Computed values

rev-vdW-DF2 run on Al(N(CH3)2)2Br adsorbed on Al-terminated D0₂₃-ZrAl3(110) finished: d_min(Al_ads-Al_surf) = 2.81 Å, shortest interfacial Al–Zr bond, adsorbate Al to surface Zr = 2.95 Å, shortest interfacial N–Al bond, adsorbate N to surface Al = 2.02 Å, Al-Br bond length of the adsorbed species = 2.38 Å, maximum Al–N bond distance in the adsorbate = 2.03 Å, maximum C–N bond distance in the adsorbate = 1.49 Å